First-principles data

crystal & symmetry & case & functional & remark & electron affinity [eV] & measured \\
\hline
Mg2SeI2 & - & sheet & HISS & - & 3.2 & - \\
rhombohedral CaIrO$_3$ (calcium iridium oxide) & R$\bar{3}$ & (0001) surface, slab thickness = 9.7 Å & DFT-r2SCAN & - & 4.9 & - \\
tetragonal Mg$_2$ZnN$_2$ (magnesium zinc nitride) & I4/mmm & (110) surface, slab thickness = 13.3 Å & DFT-HSE06 & - & 3.0 & - \\
tetragonal HfO$_2$ (hafnium oxide) & P4$_2$/nmc & (100) surface, slab thickness = 3.6 Å & PBE0@PBE & - & 1.4 & HfO2 (phase not stated): electron affinity 2.7 eV \\
K$_2$RbH$_2$F & No. 139 & (110) surface, film 8.4 angstroms in thickness & DFT-PBEsol & - & 0.7 & - \\
rhombohedral ordered YP$_{0.8}$Sb$_{0.2}$ & R$\bar{3}$m & (11$\bar{2}$0) surface, slab thickness = 4.0 Å & DFT-PBEsol & - & 3.5 & - \\
monoclinic TcCl$_3$ (technetium chloride) & C2/m & nanosheet, 2-layer slab & HSE06+D3(BJ) & doubtful & 5.6 & - \\
rhombohedral As$_2$SSe$_2$ & R$\bar{3}$m & nanosheet, 1-layer-thick film & HSE06+D3 & - & 4.3 & - \\